When 4e15 cm-3 doped 3C-BN of thickness 20 µm is calculated with VASP (mBJ) (remark: an upper limit), the log₁₀ tunnelling current density at breakdown is -20 A/cm².

When HfNF in R-3m, no. 166 is calculated with r2SCAN+rVV10, the atomic volume is 11.4 Å^3/atom.